Calculated properties

Calculations on a single Al adatom at an A step (with a square microfacet) of Rh(111) with PBEsol yield a distance to the nearest Rh atom (at the step's foot) of 2.46 Å, a Bader charge (at the step's foot) of 1.42 e and a magnitude of its Hirshfeld spin moment (at the step's foot) of 0.00 μB.

Calculations on Cr on Ga's site in zinc-blende GaP [F-43m] (charge 0, spin 3/2, about C3v symmetry, nucleus: Ga with 4 P at 2.35 to 2.36 Å, 3.81 Å from the atom with the most spin, mean of 3 alike) with HSE06 yield a net spin on the atom (in its Voronoi cell) of 0.004 electrons, a net s spin on the atom (in its PAW sphere) of 0.002 electrons, a net p spin on the atom (in its PAW sphere) of -0.002 electrons and a net d spin on the atom (in its PAW sphere) of 0.001 electrons.

Calculations on a C atom (in C2H3O2; bonded to 3 H and C) of reacted acetic acid (split into C2H3O2 (on Ti) and H (on O)) on clean rutile TiO2(110) (coverage 0.87 per nm²) with PBEsol ΔSCF on r2SCAN+rVV10 geometries (remark: not checked against measurements; other products may be lower) yield a core-level C 1s binding-energy shift (relative to C bonded to 3 H and C in gaseous AcOH) of -0.41 eV.

With HSE06 on r2SCAN geometries, we obtain for an In atom (bonded to 6 O; 3.52 Å from the defect) at an O vacancy holding one H (charge +1; as H on metal; the missing O was bonded to 3 In and 1 Ga; nearest metals In at 2.0 Å, In at 2.1 Å, Ga at 2.4 Å, In at 2.6 Å and In at 3.8 Å) in amorphous ternary oxide containing indium and gallium in a mole ratio of 1 to 1 (remark: such values missed their lab check, which had only other elements; a learned potential made the glass) a quadrupole coupling C_Q of ¹¹⁵In of -83 MHz.

Calculations on a Si vacancy near the SiO2/Si0.75Ge0.25(110) interface (Si0.75Ge0.25 strained to Si) (6.7 Å into the Si0.75Ge0.25 from interface 1, at a site bonded to 2 Ge + 2 Si) with HSE06 (remark: one site in one model; one charge is only metastable; this method missed its lab check) yield a vertical level above valence band of Si0.75Ge0.25 (charge -2 to -3) of 1.44 eV, a relaxation energy after the vertical transition (charge -2 to -3) of 0.16 eV, a vertical level above valence band of Si0.75Ge0.25 (charge -3 to -2) of 1.16 eV, a relaxation energy after the vertical transition (charge -3 to -2) of 0.12 eV and a mass-weighted displacement ΔQ between the charge states (-2/-3) of 3.4 amu^½ Å.

With r²SCAN, we obtain for an unsupported 0.67-nm-thick nanosheet with (100) faces, made of niobium phosphide [I41md] (4 atomic layers, with 2.6 H atoms/nm² adsorbed in an ordered layer on the top face) (remark: not checked against measurements) an adsorption energy per H atom (against ½ H2, negative if bound, without zero-point energy) of -1.30 eV.

Calculations on a single Ge adatom on bare CoSi2(111), ending in a Si-Co-Si trilayer with rev-vdW-DF2 (remark: the same calculation in r2SCAN+rVV10 missed its lab check on barriers) yield a hopping diffusion barrier in the easiest direction of 0.592 eV.

Calculations on a titanium–fluorine defect pair (Ti(Mg)–F(O)) in rock-salt magnesium oxide (charge 0, spin 3/2, about Cs symmetry, nucleus: O with 5 Mg at 2.00 to 2.11 Å and 1 Ti at 2.22 Å, 2.22 Å from the atom with the most spin, mean of 2 alike) with r2SCAN on HSE06 geometries yield a quadrupole coupling eQVzz/h of ¹⁷O of -0.20 MHz and a net spin on the atom (in its Voronoi cell) of 0.085 electrons.

Calculations on an In atom (bonded to 5 O; 2.98 Å from the defect) at interstitial H (charge -1; as a hydroxyl; nearest metals In at 2.6 Å, In at 2.7 Å, Ga at 2.7 Å, In at 2.8 Å and In at 3.0 Å) in amorphous phase of In-Ga-Zn-O with 2:1:2 cation stoichiometry with r²SCAN (remark: such values missed their lab check, which had only other elements; a learned potential made the glass; it may ionize in a larger cell; metals trap two of the electrons, and in HSE06 such forms are almost never as stable as charge +1; includes a lasting rearrangement of the glass) yield a quadrupole coupling C_Q of ¹¹⁵In of -166 MHz and a field-gradient asymmetry η of 0.66.

Calculations on the F-43m SiGe host with manganese incorporated at 1.56% of the germanium lattice positions (3.7×10²⁰ cm⁻³) (ordered alloy, periodic array of neutral dopants, at the undoped r2SCAN lattice, no spin-orbit coupling) with r²SCAN (remark: not checked against measurements; its carriers are neither clearly free nor bound) yield a magnetic moment per dopant of 3.01 μB, a magnetic moment on Mn of 3.52 μB and a magnetic moment on Mn's neighbors of -0.30 μB.

Calculations on the reaction Zn(OCH3)2* → Zn(OCH3)2(g) at the added Zn atom (originally bonded to 5 F) on ZnF2(110) with an extra ZnF2 formula unit (1.65 nm² cell) with rev-vdW-DF2//r2SCAN+rVV10 (remark: not checked against measurements) yield a desorption energy of the etch product of 2.36 eV.

Calculations on an F atom (bonded to B) of intact adsorbed BF3 on bare monoclinic ZrO2(-111) (coverage 0.75 per nm²) with HSE06 ΔSCF on r2SCAN+rVV10 geometries (remark: its lab check passed, but had no case like this) yield a core-level F 1s binding energy (from the vacuum level of the adsorbate-free surface, calibrated to one measured line) of 691.02 eV.

With PBE0-D3(BJ)//ωB97X-D3(BJ), we obtain for the gas-phase ion-pair formation e⁻ + NbF5(thf) → NbF5⁻ + THF⁺ + e⁻ (thf: tetrahydrofuran) (remark: not checked against measurements) a thermochemical threshold energy at 0 K of 8.33 eV.

With r²SCAN, we obtain for Cu on Si's site at the Si core of the Lomer edge dislocation in SiC [F-43m] (Burgers vector 1/2⟨110⟩, line along ⟨110⟩, glide plane (001), core structure: 5/7 ring, one defect per 12.3 Å of line) (remark: this method missed its lab check in Si; the crystal between the cell's cores is strongly sheared) a binding energy to the dislocation (positive if they attract, Fermi level at mid-gap, charge -1 at the core and 0 in the bulk) of 1.15 eV, a binding energy to the dislocation (positive if they attract, charge +1) of 1.50 eV, a binding energy to the dislocation (positive if they attract, charge 0) of 1.07 eV, a binding energy to the dislocation (positive if they attract, charge -1) of 1.38 eV and a binding energy to the dislocation (positive if they attract, charge -2) of 1.38 eV.

Calculations on a lanthanum–carbon defect pair (La(Al)–C(Al)) in α-alumina (charge -2, spin 1/2, about C1 symmetry) with r2SCAN on HSE06 geometries yield a net spin on all the Al atoms of 0.04 electrons, a net spin on all the C atoms of 0.72 electrons, a net spin on all the La atoms of 0.01 electrons and a net spin on all the O atoms of 0.23 electrons.

With RPBE ΔSCF on r2SCAN+rVV10 geometries, we obtain for a B atom (bonded to 3 F, and to N of the surface) of intact adsorbed BF3 on bare cubic TaN(100), distorted (coverage 0.65 per nm²) (remark: its lab check passed, but had no case like this; the thin slab distorts; the surface is metastable, as it has a lower form; the slab is probably too thin, so it may be 0.4 eV off) a core-level B 1s binding energy (from the Fermi level, calibrated to one measured line) of 194.41 eV.

Calculations on CO adsorbed on (110)-oriented, Al/Co-terminated CoAl after prior adsorption of 6.6 O atoms per nm² (0.91 nm² cell) with rev-vdW-DF2 (remark: the program warned about an electronic state) yield a shortest bond from adsorbate C to surface Co of 1.74 Å and a C-O bond length within the adsorbate of 1.16 Å.

With binary-encounter-Bethe (BEB) theory on G0W0 levels//ωB97X-D3(BJ), we obtain for gaseous Hf(SiCl3)Cl3 (name: trichloro(trichlorosilyl)hafnium) (remark: not checked against measurements) an electron-impact ionization rate coefficient (Maxwellian electrons, kT = 2 eV) of 4.7e-16 m³/s, an electron-impact ionization rate coefficient (Maxwellian electrons, kT = 3 eV) of 4.7e-15 m³/s, an electron-impact ionization rate coefficient (Maxwellian electrons, kT = 5 eV) of 3.5e-14 m³/s and an electron-impact ionization rate coefficient (Maxwellian electrons, kT = 10 eV) of 1.9e-13 m³/s.

With r²SCAN, we obtain for polar Pca2₁ Hf0.5Zr0.5O2 containing Sr on 6.25% of cation sites together with compensating O-site vacancies on 3.12% of O sites ((111) film at 0% biaxial strain, one quasi-random Hf15Zr15Sr2O62 cell, lowest unconstrained path found for polarization reversal in 32 formula units) (remark: not checked against measurements) a switching barrier of 29.4 meV per formula unit.

With r²SCAN, we obtain for an O atom (bonded to 1 In, 2 Ga and 1 Zn; 3.05 Å from the defect) at interstitial H (charge -1; as a hydroxyl; nearest metals Zn at 2.3 Å, In at 2.5 Å, Zn at 2.6 Å, In at 2.8 Å and In at 2.8 Å) in amorphous phase of In-Ga-Zn-O with 2:1:3 cation stoichiometry (remark: such values missed their lab check; a learned potential made the glass; it may ionize in a larger cell; metals trap two of the electrons, and in HSE06 such forms are almost never as stable as charge +1) a quadrupole coupling C_Q of ¹⁷O of 1.92 MHz and a field-gradient asymmetry η of 0.88.

With TASK, we obtain for O on C's site near the interface of nitrided SiO2 on the polar faces of 4H-SiC (6.8 Å into the 4H-SiC from interface 1, the Si face, (0001), of 4H-SiC against nitrided SiO2) (remark: one site in one model; shallow levels aren't counted) a stable charge with the Fermi level at the VBM of 4H-SiC of 2 e and a stable charge with the Fermi level at the CBM of 4H-SiC of 0.00 e.

Calculations on CH2C(O)CHC(O)O adsorbed on Pt(111) with rev-vdW-DF2 yield a shortest bond from adsorbate C to surface Pt of 2.11 Å, a shortest bond from adsorbate O to surface Pt of 2.04 Å, a longest C-C bond length within the adsorbate of 1.52 Å and a longest C-O bond length within the adsorbate of 1.32 Å.

Calculations on Zn_6/β-Si3N4(0001) (bare surface) (lowest form found, unreacted with the surface) with rev-vdW-DF2 (remark: the same calculation in r2SCAN+rVV10 missed its lab check; the surface is metastable, as it has a lower form; the flat form isn't level) yield an energy per atom relative to the bulk metal of -0.41 eV, a binding energy per atom against free atoms (positive if bound) of 1.51 eV, an energy to split into adsorbed clusters of 4 and 2 atoms of 0.54 eV and an energy to split into adsorbed clusters of 3 and 3 atoms of -1.57 eV.

Calculations on the reaction MoI4* → MoI3* + I* on Si-terminated tetragonal MoSi2(112) precovered with 6.5 CH3 per nm² (1.24 nm² cell) with RPBE//rev-vdW-DF2 (remark: the surface itself rearranges; the layer has a lower arrangement that the search missed; the barrier may be far too high, as the path may not begin at the reactant's lowest pose; the layer rearranges into a higher form than its reference, and a lower one may exist; close to its periodic image, so may depend on the cell's size; may include a further rebuilding of the surface; getting through the layer probably has a higher barrier; the reactant is unbound in this method, so this means little) yield an activation barrier from the adsorbed reactant of 3.59 eV.

Calculations on an O atom (neighbours Ga at 1.94 Å (which has 5 O), Zn at 1.99 Å (4 O), In at 2.15 Å (6 O)) in amorphous phase of In-Ga-Zn-O with 2:3:1 cation stoichiometry (defect-free, quenched sample 5, 1 eV broadening, energy scale calibrated to ZnO's measured peak) with r2SCAN with half a core hole (remark: not checked against measurements; a learned potential made the glass) yield a peak cross-section of the O K-edge absorption (1st of 5 peaks) of 0.88 Mb, a peak cross-section of the O K-edge absorption (2nd of 5 peaks) of 0.85 Mb, a peak cross-section of the O K-edge absorption (3rd of 5 peaks) of 0.88 Mb, a peak cross-section of the O K-edge absorption (4th of 5 peaks) of 0.83 Mb and a peak cross-section of the O K-edge absorption (5th of 5 peaks) of 0.46 Mb.

Calculations on the P21/c monoclinic phase of ZrO2 with Ga dopants on 3.12% of cation sites and V co-dopants on 3.12% (stress-free, one quasi-random Zr30GaVO64 cell) with r2SCAN+rVV10 yield an effective coordination number of Ga of 5.6, a mean bond length of Ga of 2.012 Å, an effective coordination number of Zr of 6.6, a mean bond length of Zr of 2.135 Å, an effective coordination number of V of 4.3 and a mean bond length of V of 1.818 Å.

With HSE06, we obtain for a fluorine–aluminum defect pair (F(O)–Al(Ge)) in alpha-quartz germanium dioxide (charge -1, spin 1/2, about C1 symmetry, nucleus: O with 2 Ge at 1.73 to 1.76 Å, 3.29 Å from the atom with the most spin) (remark: this charge is never the stable one) a net p spin on the atom (in its PAW sphere) of 0.003 electrons.

Calculations on an isolated SnO2(001) slab of 3 cation planes built from the α-PbO2-like Pbcn phase (indexed on a 4.7 × 5.7 × 5.2 Å cell, bare) with one-shot HSE06 on r2SCAN+rVV10 orbitals and geometries (remark: this method missed its lab check; the k-mesh can miss a band edge) yield an ionisation energy (from the bulk band edge, mean of both faces) of 9.27 eV.

With rev-vdW-DF2, we obtain for the band of the antisymmetric Mo-N stretch of N bonded to C and three Mo (the higher in wavenumber of 2 such; one mode per cell) at the reacting site after the step NMe2* → NMe* + CH3* (earlier: NMe2 is adsorbed alone) on bare Mo(110) (1.1 nm² cell) (remark: not checked against measurements; the product may have lower forms) an infrared intensity (per cell, field normal to the surface) of 0.0 km/mol.

Calculations on the reactant complex of the gas-phase abstraction Cu(iPr-amd) + NH2 → Cu(CH3CH(CH3)NC(CH2)NCH(CH3)CH3) + NH3 (doublet; iPr-amd: N,N'-diisopropylacetamidinate) with ωB97X-D3(BJ) yield an entropy at 298 K and 1 bar relative to the separated reactants of -144.4 J/(mol K), a Cu-N distance (additional bond between the two reactants) of 1.79 Å, a Cu-N Mayer bond order (additional bond between the two reactants) of 1.09, a total Hirshfeld charge on the first reactant's atoms of 0.25 e and a net spin population on the first reactant's atoms of 0.69.

Calculations on an In dangling-bond defect (2 As + 2 O backbonds) at the Al2O3/InAs(001) interface with In termination (1.0 Å into the InAs from interface 1, the upper cation-terminated (001) face of InAs against Al2O3) with HSE06 (remark: one site in one model) yield a net spin moment (charge state +1) of 0.00 μB, a length of the In atom's shortest bond, to O (charge state +1) of 2.162 Å and an intrinsic atomic orbital (IAO) charge of the In atom (charge state +1) of 0.77 e.

With r2SCAN on HSE06 geometries, we obtain for a magnesium–hafnium defect pair (Mg(Si)–Hf(Si)) in alpha-quartz silica [P3221] (charge -1, spin 1/2, about C1 symmetry, nucleus: Si with 4 O at 1.58 to 1.64 Å, 3.32 Å from the atom with the most spin) (remark: HSE06, which gave the structure, may spread the hole too far; the isotropic part lacks core polarization) an isotropic ²⁹Si hyperfine coupling a of 11.5 MHz and an axial ²⁹Si hyperfine coupling b (A∥ = a + 2b) of -0.90 MHz.